Calculated properties

Formula	Space group	Method	Formation energy [eV atom⁻¹]	experiment
cubic perovskite SrSiO3	-	HSE06	-2.82	SrSiO3 (C2/c): formation enthalpy -389.8 kcal/mol (298 K)
Al2GeS	I-42d	r2SCAN+rVV10	-0.50	-